MS1 predicts that the (100) surface of Al2MoO6 (P42/mnm) (9.0 Å film) has an ionization potential of 7.43 eV.

N12 predicts that a (311)-oriented surface of Si-I (6.6 Å thick hydrogen-passivated film) has an ionization potential of 5.01 eV.

HSE12+SOC predicts that a (100)-oriented surface of BaSO₄ (Pnma, No. 62) (13.3 Å slab) has an ionization potential of 6.65 eV.

DFT (r2SCAN) predicts that the (100) surface of CdZnSSe (Pmn21) (14.2 Å film) has an ionization potential of 6.12 eV.

DFT (r2SCAN) gives the (001) surface of SnO2 (Fd-3m) (4.5 Å film) an ionization potential of 6.59 eV. Measurements on SnO2 (P42/mnm) find an ionisation energy of 8.6 eV.

DFT (LDA) predicts that a (110)-oriented surface of SrPbSe₂ (P4/mmm, No. 123) (9.2 Å slab) has an ionization potential of 4.58 eV.

HSE06@PBE gives a (101̄0) thin film of CdSe (with a thickness of about 11 Å) an ionization potential of 6.22 eV.

LAK gives a (101̄1)-oriented surface of SrMg₂H₆ (P3̄1m, No. 162) (10.0 Å slab) an ionization potential of 5.63 eV.

DFT (LDA) predicts that a (100)-oriented surface of Li₂ZrO₃ (Cmmm, No. 65) (8.4 Å slab) has an ionization potential of 6.05 eV.

r2SCAN+D3(BJ)-ATM gives a (112̄0)-oriented surface of LaAuO (R3̄m, No. 166) (6.1 Å slab) an ionization potential of 3.62 eV.

DFT (r2SCAN) gives a (112̄0)-oriented surface of In₅NP₄ (R3m, No. 160) (6.1 Å slab) an ionization potential of 5.25 eV.

r2SCAN+rVV10 gives a (110)-oriented surface of MgZnTe₂ (I4̄2d, No. 122) (20.0 Å slab) an ionization potential of 5.75 eV.